TM gives SnPtTa4Te12 [P-1] a calculated electronic band gap of 0.00 eV.
hybrid DFT (HSE06) gives the (001) surface of Ni2SnAs [Pmmn] (6.5 Å film) a calculated electronic band gap of 0.00 eV.
optB86b-vdW+U predicts that Mg3ZnSe3Te [Pm] has a calculated electronic band gap of 1.99 eV.
hybrid DFT (HSE06) gives the (11-20) surface of HgBi2 [#164] (d_slab = 9.0 Å) a calculated electronic band gap of 0.94 eV.
hybrid DFT (HSE06) predicts that ordered Cs0.5Rb0.5CdSb0.5As0.5 [#1] has a calculated electronic band gap of 0.49 eV.
hybrid DFT (HSE06) predicts that the (110) surface of Ca4PdIn [#15] (d_slab = 14.5 Å) has a calculated electronic band gap of 0.00 eV.
DFT (r2SCAN) predicts that ordered CdTe0.25Se0.5S0.25 [#8] has a calculated electronic band gap of 0.99 eV.
hybrid DFT (HSE06) gives the (110) surface of TiMoGe4 [F222] (6.4 Å film) a calculated electronic band gap of 0.00 eV.